Simulation summary

Th6Mn23-type Fe23Lu6 [Fm-3m, #225] by r2SCAN => volume 14.7 Å³/atom
HgMg2 [Pnma, #62], (210) surface by PBEsol => work function 3.91 eV
CMn3Mo3 [Fd-3m, #227] by r²SCAN, quasi-harmonic to first order => mean linear thermal expansion at 300 K by r2SCAN 8.2 10⁻⁶/K, mean linear thermal expansion from 300 to 1000 K by r2SCAN 9.1 10⁻⁶/K, mean Grüneisen parameter at 300 K by r2SCAN 1.53, thermal pressure coefficient at 300 K by r2SCAN 4.31 MPa/K
BMgO3Rb [P2_13, #198] by HSE06 => calculated least direct gap 6.28 eV, density 3.33 g/cm³, energy above competing phases 0 meV/atom